Crystal, Symmetry, Functional, Volume [Å³/atom]
Ta2NbAsO10, Pm, PET-OMat-S (machine-learned potential), 13.7